{"compound": "AlIn2BP4", "space_group": "#8", "method": "GGA-PBEsol", "volume per atom [Å3/atom]": 20.1}
{"compound": "La2Pd3IrSi4", "space_group": "P4mm", "method": "AM05", "remark": "doubtful: it includes the strain energy of another functional's geometry", "formation energy [eV/atom]": -0.99}
{"compound": "Ga2AlSb3", "space_group": "P3m1", "method": "MACE-MPA-0+D3(BJ) (machine-learned potential)", "stiffness matrix element C44 [GPa]": 22.22}
{"compound": "HfNbSi", "space_group": "Pnma", "method": "GGA-PBE", "ρ_calc [g/cm3]": 9.320, "average nearest-neighbor distance ⟨dNN⟩ [Å]": 2.657, "unit-cell parameter a [Å]": 6.988, "lattice parameter b [Å]": 3.616, "c-axis length [Å]": 8.447, "average of the 6 shortest interatomic distances from the Nb site [Å]": 2.692}
{"compound": "SnSiO4", "space_group": "Pc", "method": "r2SCAN meta-GGA", "remark": "doubtful", "harmonic mean of the directional hole effective masses [mₑ]": 5.384}
{"compound": "InGaAlN3", "space_group": "P3m1", "system": "+2.4% uniaxial strain along [11-20]", "method": "GGA-PBEsol", "unit-cell parameter a [Å]": 3.266, "c-axis length [Å]": 16.01, "ρ_calc [g/cm3]": 5.606, "average nearest-neighbor distance ⟨dNN⟩ [Å]": 1.949, "distance from gallium to the closest atom in its first coordination shell [Å]": 1.924, "maximum distance from Ga to its first-shell neighbors [Å]": 2.003}
{"compound": "zirconium tin selenide ZrSnSe4", "space_group": "#65", "system": "pressure: 6 GPa", "method": "WC", "density of states N(E) averaged over approximately EF ± 0.2 eV [states/eV per atom]": 0.173}
{"compound": "fcc Li", "system": "(111)-plane biaxial strain: +2%", "method": "GGA-PBEsol", "density of states N(E) averaged over approximately EF ± 0.2 eV [states/eV per atom]": 0.497, "average vF [10⁵ m/s]": 7.999, "strain energy Es [meV per atom]": 1.781, "average in-plane stress (σxx + σyy)/2 (tensile > 0) [GPa]": 0.605}
{"compound": "intermetallic IrCu", "space_group": "#166", "method": "PET-OMAD-S (machine-learned potential)", "volume per atom [Å3/atom]": 12.9}
{"compound": "YCuOS", "space_group": "Pmm2", "method": "MACE-MPA-0 (machine-learned potential)", "G_Hill [GPa]": 32.44, "E_VRH [GPa]": 87.06}
{"compound": "ZnSiO3", "space_group": "#72", "system": "(001) biaxial strain, ε∥ = -2.25%, ε⊥ = 0", "method": "GGA-PBE", "strain energy Es [meV per atom]": 3.471, "average in-plane stress (σxx + σyy)/2 (tensile > 0) [GPa]": -1.002}
{"compound": "Al4Se3S", "system": "sheet", "method": "r2SCAN meta-GGA", "average nearest-neighbor distance ⟨dNN⟩ [Å]": 2.397, "thickness excluding van der Waals radii [Å]": 4.904, "unit-cell parameter a [Å]": 3.708, "lattice parameter b [Å]": 6.419, "average of the 4 shortest interatomic distances from the Al site [Å]": 2.456}
{"compound": "cubic perovskite PbCsF3", "system": "(001)-plane biaxial strain: -2%", "method": "DFT-LDA", "remark": "without LO-TO splitting", "highest optical phonon frequency at Γ [1/cm]": 307}
{"compound": "Cd2AsCl", "space_group": "#156", "system": "(0001)-plane biaxial strain: -3.6%", "method": "CHGNet 0.3.0 (machine-learned potential)", "remark": "without LO-TO splitting", "highest optical phonon frequency at Γ [1/cm]": 157}
{"compound": "rock-salt HfC", "method": "rev-vdW-DF2", "volume per atom [Å3/atom]": 12.4}
{"compound": "Sr3RuCoO7", "space_group": "I4mm", "method": "r2SCAN meta-GGA", "maximum spin magnetic moment on a single atom [Bohr magnetons]": 2.750}
{"compound": "cobalt zinc telluride CoZnTe2", "space_group": "#166", "method": "WC", "density of states N(E) averaged over approximately EF ± 0.2 eV [states/eV per atom]": 0.635, "average vF [10⁵ m/s]": 4.405}
{"compound": "hafnium tungsten nitride HfWN2", "space_group": "#187", "method": "GGA-PBE", "lowest zone-center optical phonon frequency (negative if imaginary) [1/cm]": 124.3}
{"compound": "PbCdH4", "space_group": "P4/mmm", "system": "at 2 GPa", "method": "GGA-PBE", "density of states N(E) averaged over approximately EF ± 0.2 eV [states/eV per atom]": 0.104}
{"compound": "vanadium nitride VN", "space_group": "#186", "method": "GGA-PBE", "remark": "doubtful", "density of states N(E) averaged over approximately EF ± 0.2 eV [states/eV per atom]": 0.520, "average vF [10⁵ m/s]": 2.246}
{"compound": "NiPtGeSi", "space_group": "#6", "system": "(100)-plane biaxial strain: -2%", "method": "GGA-PBEsol", "remark": "doubtful", "strain energy Es [meV per atom]": 9.439}
{"compound": "cesium oxide CsO", "space_group": "#71", "system": "+1% [001] uniaxial strain", "method": "GGA-PBEsol", "lowest zone-center optical phonon frequency (negative if imaginary) [1/cm]": 69.91, "relative permittivity εr (electronic contribution, averaged over directions)": 3.281, "long-wavelength refractive index n∞ averaged over polarisation directions": 1.811}
{"compound": "magnesium iron tin antimonide Mg2Fe2SnSb", "space_group": "#62", "method": "GGA-PBE", "maximum spin magnetic moment on a single atom [Bohr magnetons]": 2.360}
{"compound": "GeSi4C5", "space_group": "Cm", "system": "+3% biaxial strain in the (100) plane", "method": "PET-OMat-S (machine-learned potential)", "strain energy Es [meV per atom]": 20.54, "average in-plane stress (σxx + σyy)/2 (tensile > 0) [GPa]": 9.690}
{"compound": "Hf2TiVN4", "space_group": "Cmmm", "method": "DFT-LDA", "calculated VBM–CBM gap [eV]": 0.00}
{"compound": "intermetallic TiNi15Al4", "space_group": "#123", "method": "LAK", "volume per atom [Å3/atom]": 11.5}
{"compound": "Hf2GeTiO8", "space_group": "#6", "method": "HSE06 hybrid DFT", "calculated minimum direct energy gap [eV]": 5.027}
{"compound": "zirconium titanium oxide ZrTiO4", "space_group": "#119", "system": "-3% [001] uniaxial strain", "method": "rigid-ion Morse (force field)", "volume per atom [Å3/atom]": 12.7}
{"compound": "ScSbSeTe2", "system": "isolated sheet", "method": "r2SCAN meta-GGA", "calculated VBM–CBM gap [eV]": 1.06}
{"compound": "AlGa2NAs2", "space_group": "#156", "method": "GGA-PBEsol", "stiffness matrix element C33 [GPa]": 181.8, "stiffness matrix element C44 [GPa]": 38.35}
{"compound": "iron gallium carbide Fe3GaC", "space_group": "#221", "method": "GGA-PBEsol", "volume per atom [Å3/atom]": 10.4}
{"compound": "cesium lead tin fluoride CsPbSnF5", "space_group": "#69", "method": "GGA-PBE", "electron band mass [mₑ]": 0.66}